Computed values

formula, symmetry, theory, result
rhombohedral Ni6ZnP, "R-3m, no. 166", r2SCAN, real part ε_1 of the complex permittivity for 633 nm light -1.7; imaginary permittivity ε″ at 633 nm 18
orthorhombic LiInTeS4, "Imma, no. 74", r2SCAN, "hole effective mass along the c axis 0.45 m_e; m*_h,a 1.8 m_e; effective mass of holes in the b direction 2.6 m_e"